Calculated properties

We ran r2SCAN on GaCo8Y3 (R3m, #160) and found that its closest Co–Co contact distance is 2.44 Å, its minimum cobalt–gallium bond distance d_min is 2.77 Å and its minimum yttrium–cobalt bond distance d_min is 2.79 Å.
We ran r2SCAN+rVV10 on C9H13EuN4O9 (P-1, #2) and found that its minimum oxygen–hydrogen bond distance d_min is 0.96 Å, its minimum carbon–hydrogen bond distance d_min is 1.08 Å, its minimum carbon–oxygen bond distance d_min is 1.26 Å, its closest N–N contact distance is 1.31 Å, its minimum carbon–nitrogen bond distance d_min is 1.34 Å and its closest C–C contact distance is 1.39 Å.